1. ordered Ta0.8Nb0.2Mn (P4/mmm): r2SCAN electronic DOS at the Fermi energy 0.23 per eV per atom
2. La4Te2S3 (Cmce): r²SCAN+rVV10 electronic DOS at the Fermi energy 0.24 per eV per atom
3. Sr2NiCu3Ge4 (strontium nickel copper germanide) (P-4m2): r2SCAN electronic DOS at the Fermi energy 0.44 per eV per atom
4. intermetallic TiNiAl (Amm2): r2SCAN electronic DOS at the Fermi energy 0.65 per eV per atom
5. intermetallic Sc5Bi2 (Cmcm): r2SCAN electronic DOS at the Fermi energy 0.85 per eV per atom
6. intermetallic LaZn3Al (Cmme): r2SCAN electronic DOS at the Fermi energy 0.47 per eV per atom
7. ScMo4 (I4/m): r2SCAN electronic DOS at the Fermi energy 0.82 per eV per atom
8. ordered YIn2.5Ga0.5 (Pbam): r2SCAN electronic DOS at the Fermi energy 0.45 per eV per atom
9. Co4Ge5 (cobalt germanide) (P21/m): r2SCAN electronic DOS at the Fermi energy 0.22 per eV per atom
10. ordered Hf0.75Ti0.25V2 (Cm): r2SCAN electronic DOS at the Fermi energy 1.43 per eV per atom
11. intermetallic Hf2VFe3 (R-3m): r2SCAN electronic DOS at the Fermi energy 0.68 per eV per atom
12. Ca2Pd2Pt4P (calcium palladium platinum phosphide) (I4/mmm): r2SCAN electronic DOS at the Fermi energy 0.48 per eV per atom